Calculated properties

MgCo2Pd9 in I4/mmm
functional: r2SCAN
average DOS within approximately ±0.4 eV of the Fermi level: 0.917 states/eV per atom
spin polarization P close to the Fermi level: -33.75 %
highest spin magnetic moment among all atomic sites: 2.309 Bohr magnetons

Ni4TiHf2Ge4 in No. 71, +1.6% uniaxial strain along [010], other dimensions held
functional: SG4
average DOS within approximately ±0.4 eV of the Fermi level: 0.461 states/eV per atom
energy difference ΔE with respect to the unstrained lattice: 2.745 meV atom⁻¹
uniaxial stress (+ tensile, − compressive): 4.072 GPa

Hf2FeNi9 in P4/mmm
functional: r2SCAN+rVV10
average DOS within approximately ±0.4 eV of the Fermi level: 0.348 states/eV per atom
spin polarization P close to the Fermi level: -48.77 %
highest spin magnetic moment among all atomic sites: 3.354 Bohr magnetons

V4BaO6 in No. 123
functional: revTPSS
average DOS within approximately ±0.4 eV of the Fermi level: 0.410 states/eV per atom

Ni3CoSi8 in No. 65, +1.5% biaxial strain in the (010) plane
functional: LAK
average DOS within approximately ±0.4 eV of the Fermi level: 0.158 states/eV per atom

Sb3AsS3 in No. 166, -1.5% biaxial strain in the (0001) plane
functional: r2SCAN+D3(BJ)
average DOS within approximately ±0.4 eV of the Fermi level: 0.118 states/eV per atom
energy difference ΔE with respect to the unstrained lattice: 3.675 meV atom⁻¹
average in-plane normal stress (+ tensile, − compressive): -1.531 GPa

Ni8B3C in No. 89, +2.4% biaxial strain in the (110) plane, other dimensions held
functional: PBEsol
average DOS within approximately ±0.4 eV of the Fermi level: 0.658 states/eV per atom
energy difference ΔE with respect to the unstrained lattice: 17.67 meV atom⁻¹
average in-plane normal stress (+ tensile, − compressive): 13.10 GPa

WHf4Se6Te4 in No. 156
functional: HSE06
average DOS within approximately ±0.4 eV of the Fermi level: 0.179 states/eV per atom

Ni7Co5 in No. 12
functional: PBEsol
remark: doubtful
average DOS within approximately ±0.4 eV of the Fermi level: 1.139 states/eV per atom

Nb2VTiS8 in No. 164
functional: r2SCAN
average DOS within approximately ±0.4 eV of the Fermi level: 0.476 states/eV per atom
spin polarization P close to the Fermi level: 30.71 %
highest spin magnetic moment among all atomic sites: 1.208 Bohr magnetons

ReMo4S6Te4 in No. 160, at 1 GPa
functional: rev-vdW-DF2
average DOS within approximately ±0.4 eV of the Fermi level: 0.284 states/eV per atom

Ga2Sb4N3P3 in P3m1
functional: HSE06
average DOS within approximately ±0.4 eV of the Fermi level: 0.317 states/eV per atom

Fe6In2SnPb3 in Imm2, at 9 GPa
functional: PBEsol
remark: not the ground state
average DOS within approximately ±0.4 eV of the Fermi level: 0.699 states/eV per atom
spin polarization P close to the Fermi level: -43.04 %
highest spin magnetic moment among all atomic sites: 1.784 Bohr magnetons

TiHf2O5 in No. 36, at 6 GPa
functional: PBEsol
remark: doubtful: it relaxed to a cell whose proportions differ from the given one's by over 8%
average DOS within approximately ±0.4 eV of the Fermi level: 0.394 states/eV per atom
spin polarization P close to the Fermi level: 12.16 %
highest spin magnetic moment among all atomic sites: 0.350 Bohr magnetons

GaNbZrC in No. 156, P3m1 order with 33% unlike pairs
functional: HSE06
average DOS within approximately ±0.4 eV of the Fermi level: 0.267 states/eV per atom

scandium nickel borocarbide (ScNi2B2C) in No. 139
functional: r2SCAN
average DOS within approximately ±0.4 eV of the Fermi level: 0.434 states/eV per atom

Rh4Y3CeP4 in No. 5, +2% biaxial strain in the (001) plane
functional: r2SCAN
remark: doubtful: the average over energy may be far from the value at the Fermi level itself, and can even change the other way
average DOS within approximately ±0.4 eV of the Fermi level: 0.872 states/eV per atom

Ni2Ir5Si2Ge2 in No. 156
functional: LDA
average DOS within approximately ±0.4 eV of the Fermi level: 0.716 states/eV per atom

Zn9Mn3Y in No. 12
functional: HSE06
remark: not the ground state
average DOS within approximately ±0.4 eV of the Fermi level: 0.351 states/eV per atom
spin polarization P close to the Fermi level: -8.80 %
highest spin magnetic moment among all atomic sites: 4.027 Bohr magnetons

cabriite (SnCuPd2), at 4 GPa
functional: HSE06
average DOS within approximately ±0.4 eV of the Fermi level: 0.358 states/eV per atom

Fe6GeO8 in Fm-3m, at 6 GPa
functional: N12
average DOS within approximately ±0.4 eV of the Fermi level: 0.709 states/eV per atom
spin polarization P close to the Fermi level: -98.47 %
highest spin magnetic moment among all atomic sites: 1.927 Bohr magnetons

ZrVTiTaS8 in No. 10
functional: r2SCAN+D3(BJ)
average DOS within approximately ±0.4 eV of the Fermi level: 0.249 states/eV per atom
spin polarization P close to the Fermi level: 60.32 %
highest spin magnetic moment among all atomic sites: 1.673 Bohr magnetons

TaTiO4 in No. 12
functional: PBEsol
average DOS within approximately ±0.4 eV of the Fermi level: 0.386 states/eV per atom
spin polarization P close to the Fermi level: -2.52 %
highest spin magnetic moment among all atomic sites: 0.343 Bohr magnetons

VZr2HfN4 in No. 8
functional: HSE06
average DOS within approximately ±0.4 eV of the Fermi level: 0.188 states/eV per atom
highest spin magnetic moment among all atomic sites: 1.889 Bohr magnetons

IrZnBr6 in No. 147
functional: HSE06
average DOS within approximately ±0.4 eV of the Fermi level: 0.321 states/eV per atom

Nb3Si5C8 in P3m1, -1.2% uniaxial strain along [1-100]
functional: WC
average DOS within approximately ±0.4 eV of the Fermi level: 0.355 states/eV per atom

Co8WNb2Ta in No. 156
functional: HISS
average DOS within approximately ±0.4 eV of the Fermi level: 0.630 states/eV per atom

Co2MnGa in P4/mmm, P4/mmm order with 33% unlike pairs
functional: SOGGA
remark: doubtful: the result may owe much to the strain of another method's geometry
average DOS within approximately ±0.4 eV of the Fermi level: 0.826 states/eV per atom

D8m pentatungsten trisilicide, -0.8% biaxial strain in the (110) plane
functional: r2SCAN
average DOS within approximately ±0.4 eV of the Fermi level: 0.518 states/eV per atom
energy difference ΔE with respect to the unstrained lattice: 3.101 meV atom⁻¹
average in-plane normal stress (+ tensile, − compressive): -4.456 GPa

Ag2CrSe2F in Pmmn, spins ferromagnetic
functional: PBEsol
average DOS within approximately ±0.4 eV of the Fermi level: 0.144 states/eV per atom
spin polarization P close to the Fermi level: 83.86 %
highest spin magnetic moment among all atomic sites: 2.773 Bohr magnetons

Y2InSc4As7 in No. 166, at 4.5 GPa
functional: r2SCAN
average DOS within approximately ±0.4 eV of the Fermi level: 0.149 states/eV per atom

Mo4AlTi3Nb8 in No. 221
functional: r2SCAN
average DOS within approximately ±0.4 eV of the Fermi level: 1.090 states/eV per atom